{"formula": "Ti2TaSi4Ge2", "sg": "C2", "xc": "PET-OMAD-S (machine-learned potential)", "volume per atom [Å^3/atom]": 14.5}
{"formula": "Nb6TeS", "sg": "Pm-3", "xc": "r2SCAN", "B0 [GPa]": 171}
{"formula": "InBP2 (11-20)", "sg": "P3m1", "case": "3.6 Å film", "xc": "PBEsol", "IP [eV]": 5.30}
{"formula": "Y5Si3", "sg": "P63/mcm", "case": "Sn substituting for Si, 1 in 12", "xc": "HSE06", "substitution energy [eV]": 0.00}
{"formula": "Mg6STe5", "sg": "C2/m", "xc": "HSE06", "crystallographic density Dx [g/cm³]": 4.603, "avg. NN distance rNN [angstrom]": 2.790, "cell length a [angstrom]": 7.123, "lattice parameter b [angstrom]": 12.34, "c [angstrom]": 7.102, "interaxial angle β in the conventional cell [degrees]": 109.4}
{"formula": "Ag7In3 (110)", "sg": "C2/m", "case": "8.1 Å film", "xc": "WC", "work function φ [eV]": 4.16}
{"formula": "TaRh", "sg": "Pmma", "case": "(100) surface, 20.4 Å film", "xc": "r2SCAN", "calculated bandgap energy [eV]": 0.00, "expt.": "bulk TaRh (phase not stated): band gap = 0 eV (a metal, no gap)"}
{"formula": "Ag7Al", "sg": "P-1", "xc": "LDA", "near-Fermi-level density of states (DOS, window half-width ≈ 0.4 eV) [states/eV per atom]": 0.274}
{"formula": "Zr2TiNi4Sb4", "sg": "I-42m", "case": "neutral titanium antisite on the nickel site (Ti_Ni), 33-atom cell, from the pure elements", "xc": "PBEsol", "E_f [eV]": 0.57}
{"formula": "La4Te7", "sg": "Cmm2", "case": "I substituting for Te (5-fold site), 1 in 21", "xc": "r²SCAN+D3(BJ)-ATM", "remark": "doubtful", "substitution energy [eV]": -0.05}
{"formula": "MgHgTe2 (100)", "sg": "Pmn21", "case": "6.9 Å film", "xc": "r2SCAN", "electron affinity χ [eV]": 3.65}
{"formula": "MnRu2Al5", "sg": "I4/mmm", "xc": "PBEsol", "formation enthalpy [eV per atom]": -0.50}
{"formula": "MoCo2 (001)", "sg": "Cmcm", "case": "8.2 Å film", "xc": "HSE06", "calculated bandgap energy [eV]": 0.00}
{"formula": "La8Sb5Te", "sg": "I-4", "case": "neutral antimony-site vacancy (V_Sb) (site 2 of 2), 28-atom cell", "xc": "r2SCAN", "mean outward NN displacement Δr around the defect [angstrom]": 0.030, "maximum change in position of a host atom [angstrom]": 0.082}
{"formula": "Sn6GeSi3", "sg": "R3m", "case": "neutral Si vacancy (next to 3 Si and 1 Sn), 30-atom cell", "xc": "vdW-DF2", "near-Fermi-level density of states (DOS, window half-width ≈ 0.4 eV) [states/eV per atom]": 0.265}
{"formula": "MgPd3P (010)", "sg": "P21/m", "case": "5.9 Å film", "xc": "r²SCAN+rVV10", "surface energy σ [J m-2]": 1.33}
{"formula": "Y3Sn7", "sg": "Cmmm", "case": "neutral tin-site vacancy (V_Sn) (site 3 of 4), 30-atom cell", "xc": "PBEsol", "near-Fermi-level density of states (DOS, window half-width ≈ 0.4 eV) [states/eV per atom]": 0.401}
{"formula": "Ca2VO3", "sg": "Immm", "case": "neutral calcium-site vacancy (v_Ca), 36-atom cell, from the pure elements", "xc": "PBEsol", "E_f [eV]": 2.52}
{"formula": "La2Rh3NiAs4", "sg": "P-4m2", "case": "Ge substituting for As (site 3 of 3), 12.5% Ge", "xc": "r2SCAN", "near-Fermi-level density of states (DOS, window half-width ≈ 0.4 eV) [states/eV per atom]": 0.612}
{"formula": "MgGaAlO4", "sg": "C2/m", "case": "tin-for-gallium substitution (Sn_Ga), 1 in 6", "xc": "MACE-MPA-0+D3(BJ) (machine-learned potential)", "substitution energy [eV]": 2.26}
{"formula": "Ga2PBi (110)", "sg": "I-42d", "case": "4.2 Å film", "xc": "HSE06", "electron affinity χ [eV]": 3.35}
{"formula": "Cr3Si", "sg": "Pm-3n", "case": "Mn substituting for Si, 1 in 8", "xc": "PET-OMat-S (machine-learned potential)", "substitution energy [eV]": 1.34}
{"formula": "RuRhNi2Al4", "sg": "P4/mmm", "case": "cobalt-for-ruthenium substitution (Co_Ru), 1 in 4", "xc": "optB86b-vdW", "near-Fermi-level density of states (DOS, window half-width ≈ 0.4 eV) [states/eV per atom]": 0.481, "spin polarization near the Fermi level [%]": -0.10, "largest single-site spin moment (m_max) [Bohr magnetons]": 0.554}
{"formula": "Ti2NbMoSe8", "sg": "P1", "case": "Bi substituting for Se (site 1 of 4), 1 in 32", "xc": "GFN1-xTB (tight binding)", "near-Fermi-level density of states (DOS, window half-width ≈ 0.4 eV) [states/eV per atom]": 1.148}